Calculated properties

According to a mean-field microkinetic model on r2SCAN+rVV10//rev-vdW-DF2 (worse than guessing on published processes), thermal ALD of NiSi with a Ni(CO)<sub>4</sub> half-cycle followed by a Si<sub>2</sub>H<sub>6</sub> half-cycle on Ni/Si-terminated NiSi(010), axis setting b < a < c (doses: 10 Pa for 2 s then 100 Pa for 10 s, with 5 s purges) (remark: this model missed its lab check; growth from the precursor alone may be false; the model has no sink for the precursor's carbon, so any that stays limits growth; saturation is unsure, as dense layers rebuild the surface; unlimited, CVD-like growth from an endless supply of gas, off the film's composition, with solid C favoured; the amount may depend on the film's assumed reach) has a net number of Ni atoms deposited per unit area per cycle at 100 °C of 48 atoms/nm² and a net number of Si atoms deposited per unit area per cycle at 100 °C of 96 atoms/nm².

At the level of a mean-field microkinetic model on r2SCAN+rVV10//rev-vdW-DF2 (worse than guessing on published processes), thermal ALD Ni on Ni(111), pulse sequence Ni(CH<sub>2</sub>CHCH<sub>2</sub>)<sub>2</sub> → NH<sub>3</sub> → H<sub>2</sub> (doses: 10 Pa for 2 s then 100 Pa for 10 s then 100 Pa for 10 s, with 5 s purges) (remark: this model missed its lab check; the model has no sink for the precursor's carbon, so any that stays limits growth; no growth of Ni, with solid C favoured; that may be false, as this functional puts deposition too far uphill) shows a net number of Ni atoms deposited per unit area per cycle at 100 °C of 0.12 atoms/nm².

According to a mean-field microkinetic model on RPBE//rev-vdW-DF2 (worse than guessing on published processes), NiCl<sub>2</sub>/SiH<sub>4</sub> thermal ALD of NiSi<sub>2</sub> (NiCl<sub>2</sub> dosed first) on Si-terminated NiSi<sub>2</sub>(111) (doses: 10 Pa for 2 s then 100 Pa for 10 s, with 5 s purges) (remark: this model missed its lab check; growth may be false or begin too cold, as the functionals may put it too far downhill; growth from the precursor alone may be false; some by-products' volatility is assumed; saturation is unsure, as dense layers rebuild the surface; no growth of NiSi2; not yet steady) has a net number of Ni atoms deposited per unit area per cycle at 300 °C of 0.0062 atoms/nm² and a net number of Si atoms deposited per unit area per cycle at 300 °C of 0.00 atoms/nm².